Calculated properties

Compound & Space group & System & Functional & Remark & Result \\
\hline
ZnInGaO4 & R3m & Rh on Zn's site & DFT-HSE06 & - & closest rhodium–oxygen distance, charge state +3 1.81 Å; displacement of Rh from the lattice site in charge state +3 0.21 Å; closest rhodium–oxygen distance, charge state +2 1.89 Å; displacement of Rh from the lattice site in charge state +2 0.22 Å; closest rhodium–oxygen distance, charge state +1 2.02 Å; displacement of Rh from the lattice site in charge state +1 0.18 Å \\
alpha-Al$_{2}$O$_{3}$ & - & Rh at the Al position (Rh$_{\mathrm{Al}}$) & DFT-HSE06 & - & closest rhodium–oxygen distance, charge state -1 2.02 Å; displacement of Rh from the lattice site in charge state -1 0.03 Å; closest rhodium–oxygen distance, charge state -2 2.12 Å; displacement of Rh from the lattice site in charge state -2 0.08 Å; closest rhodium–oxygen distance, charge state -4 1.93 Å; displacement of Rh from the lattice site in charge state -4 0.97 Å \\
hexagonal La$_{2}$O$_{3}$ & P-3m1 & Rh at the La position (Rh$_{\mathrm{La}}$) & DFT-HSE06 & - & closest rhodium–oxygen distance, charge state +6 1.87 Å; displacement of Rh from the lattice site in charge state +6 0.59 Å; closest rhodium–oxygen distance, charge state +5 1.90 Å; displacement of Rh from the lattice site in charge state +5 0.50 Å; closest rhodium–oxygen distance, charge state +2 1.90 Å; displacement of Rh from the lattice site in charge state +2 0.27 Å \\
B-Ta2O5 & C2/c & Rh on Ta's site & DD-RSH-CAM & - & closest rhodium–oxygen distance, charge state +3 1.75 Å; displacement of Rh from the lattice site in charge state +3 0.19 Å; closest rhodium–oxygen distance, charge state +2 1.79 Å; displacement of Rh from the lattice site in charge state +2 0.23 Å; closest rhodium–oxygen distance, charge state +1 1.76 Å; displacement of Rh from the lattice site in charge state +1 0.18 Å \\
C-type Y$_{2}$O$_{3}$ & - & Rh at the Y position (Rh$_{\mathrm{Y}}$), on the 8a site with 6 O neighbours at a mean 2.28 Å & DD-RSH-CAM & this charge state isn't settled & closest rhodium–oxygen distance, charge state -3 2.05 Å; displacement of Rh from the lattice site in charge state -3 1.24 Å; closest rhodium–oxygen distance, charge state -4 2.07 Å; displacement of Rh from the lattice site in charge state -4 1.39 Å \\
cubic In$_{2}$O$_{3}$ & - & Rh at the In position (Rh$_{\mathrm{In}}$), on the 8a site with 6 O neighbours at a mean 2.18 Å & DFT-HSE06 & - & closest rhodium–oxygen distance, charge state 0 2.07 Å; displacement of Rh from the lattice site in charge state 0 0.00 Å \\
Si2ON2 & Cmc21 & Rh on Si's site & DD-RSH-CAM & - & closest rhodium–oxygen distance, charge state +3 1.77 Å; displacement of Rh from the lattice site in charge state +3 0.18 Å; closest rhodium–oxygen distance, charge state +1 1.77 Å; displacement of Rh from the lattice site in charge state +1 0.18 Å; closest rhodium–oxygen distance, charge state 0 1.86 Å; displacement of Rh from the lattice site in charge state 0 0.24 Å \\